DFT results

| compound | case | method | remark | d_H-Ge (new bond, final state) [Å] |
|---|---|---|---|---|
| chlorine-terminated Ge(111) surface | reaction SiH2Cl2(g) + Cl* → H* + SiHCl3(g) (exchange with a surface group; the two bonds swap partners) at a surface Ge atom, A = 1.25 nm² per surface cell | r2SCAN+rVV10 | - | 1.53 |
| (2×1) phase of Cl-covered Si(001) | reaction H2(g) + Cl* → H* + HCl(g) (exchange with a surface group; the two bonds swap partners) at a surface Ge atom next to Si, A = 2.36 nm² per surface cell | r2SCAN+rVV10 | other bonds change too | 1.53 |